Simulation summary

K2AgInCl6 (Fm-3m) / PBEsol / shear modulus (Hill average) 9.28 GPa / Young's modulus (Hill average) 25.52 GPa / elastic constant C11 57.03 GPa / elastic constant C12 22.29 GPa / elastic constant C44 5.94 GPa / Poisson's ratio (Hill average) 0.374
Au4Zn3Cd (R-3m) / PBEsol / density 13.94 g/cm³ / mean distance to the nearest neighbour 2.785 Å / lattice constant a 5.827 Å / lattice constant c 13.32 Å / mean distance from Cd to its 12 nearest neighbours 2.849 Å / mean distance from Zn to its 12 nearest neighbours 2.849 Å
cubic Ge3N4 (I-43d), Bi substitutional on Ge (Bi_Ge), site fraction 1/12 / RPBE (remark: doubtful: the moment doesn't fit the electron count, so bands are partly filled on this k-mesh) / net spin moment of the cell 0.778 μB / largest spin moment on one atom 0.170 μB
orthorhombic WMoO6 (Pmn21), freestanding sheet, layer count 1 / HSE06@PBE (remark: doubtful) / electron affinity 7.18 eV